DFT results

vdW-DF3-opt2 gives cobalt digermanide [Cmce, No. 64] ((100) biaxial strain, ε = +1.5%) a DOS within ~0.4 eV of E_F of 0.491 states/eV per atom.

PBEsol+SOC gives zinc blende indium phosphide [F-43m, No. 216] (+2.4% axial strain in the [110] direction) a theoretical band gap of 0.34 eV. Experiment gives unstrained InP (cubic (-43m), F-43m) a band gap of 1.35 eV.

MACE-MPA-0 (machine-learned potential) gives Al4Ni2ScLa [Amm2, No. 38] a Hill-averaged shear modulus G_H of 45.52 GPa, an aggregate Young's modulus Y (VRH) of 113.8 GPa, a Poisson's ratio (Hill) of 0.250, a longitudinal acoustic velocity (polycrystalline average) of 5.313 km s⁻¹, a transverse acoustic velocity v_T in polycrystalline form of 3.068 km s⁻¹ and a Debye temperature derived from elastic moduli of 390.1 K.

PET-OMAD-S (machine-learned potential) predicts that Tl2SBr5Cl [I4mm, No. 107] has a highest Γ-point phonon frequency of the simulation cell of 310.0 cm^-1.